First-principles data

compound & symmetry & method & second-order elastic constant C44 [GPa] & isotropic Poisson ratio (VRH) & polycrystalline longitudinal sound velocity [km s⁻¹] & transverse sound velocity v_t of the polycrystalline aggregate [km s⁻¹] & Debye temperature (elastic) [K] \\
\hline
Ti2PtPdGa2 & P-6m2 & PET-MAD-S 1.6 (machine-learned potential) & 37.59 & 0.340 & 4.735 & 2.331 & 315.0 \\
LiInGe2O6 & R3 & SevenNet-0 (machine-learned potential) & 66.45 & 0.279 & 6.389 & 3.538 & 540.8 \\
TiPtZn & P4mm & PET-OMat-S (machine-learned potential) & 84.87 & 0.293 & 4.460 & 2.412 & 323.0 \\
Hg4SSeTe2 & I-42m & Stillinger-Weber (force field) & 20.96 & 0.348 & 2.965 & 1.432 & 154.2 \\
ordered AlP0.75As0.25 & R-3m & MACE-MPA-0 (machine-learned potential) & 50.23 & 0.290 & 6.731 & 3.659 & 475.3 \\
CaZnAgIn & F-43m & DFT-PBEsol & 34.93 & 0.326 & 3.659 & 1.859 & 227.6 \\
Ti3MgN2 & P63/mmc & PET-MAD-S 1.6 (machine-learned potential) & 67.52 & 0.252 & 7.778 & 4.479 & 633.8 \\
AgCuZnPbSe4 & I-4 & PET-OMat-S (machine-learned potential) & 21.29 & 0.363 & 3.356 & 1.556 & 175.5 \\